Simulation summary

Ge3SnSi2N8 (Pm, no. 6) by MACE-MPA-0 (machine-learned potential) => B_0 169 GPa
Si6SnGe5 (P31m, no. 157) by PBE (remark: doubtful: it includes the strain energy of another functional's geometry) => formation energy from the elements 0.08 eV atom⁻¹
disodium carbonate (Na2CO3) (P-1, no. 2), neutral C vacancy defect, 36-atom cell, from the pure elements by PBE (remark: doubtful) => defect formation energy 6.34 eV
Sr2Pt2Cd (Immm), (100) surface, 4.5 Å film by CHGNet 0.3.0 (machine-learned potential) => surface energy σ 0.46 J/m^2
Sr2TiSnO6 (I4/m, no. 87), (100) surface, 8.4 Å film by PBE (remark: doubtful: it includes the strain energy of another functional's geometry) => surface energy σ 0.99 J/m^2
InAlPAs (R3m, no. 160), neutral As self-interstitial, 28-atom cell by PBEsol => maximum atomic displacement in the host lattice 1.317 Å
ordered RuGe0.5Si0.5 (P21, no. 4) by PBE => volume 14.0 A^3/atom
Li3Bi (P63/mmc), neutral Li vacancy (9-fold site), 24-atom cell, Li-rich by r²SCAN (remark: doubtful: it includes the strain energy of another functional's geometry) => defect formation energy 1.48 eV
ordered Ge0.1875Si0.8125 (Cm, no. 8), neutral H interstitial, 32-atom cell by PBE => maximum atomic displacement in the host lattice 0.454 Å
ordered Sn1.5Si1.5N4 (P-6, no. 174), neutral N vacancy defect (next to 3 Sn), 28-atom cell by r²SCAN (remark: doubtful: the cell's symmetry or starting geometry may have kept it from a lower structure) => calculated widest gap in the density of states around E_F 1.376 eV
InGa4AlSb6 (P3m1, no. 156), neutral Ga vacancy defect (site 1 of 4), 36-atom cell by PBE (remark: doubtful) => total spin moment per cell 0.939 μB
WSSe (P3m1, no. 156), free-standing 2D crystal, 4 layers by PET-OMat-S+D3(BJ) (machine-learned potential) => cleavage energy 0.60 J/m^2